DFT results

Compound & System & Functional & Remark & Energy relative to 0.875 perovskite CaTiO3 + 0.125 perovskite CaZrO3 [meV per formula unit] \\
\hline
perovskite CaTiO3 with 1 Zr for Ti in 8 formula units & stress-free & GGA-PBEsol & not checked against measurements & 38.8 \\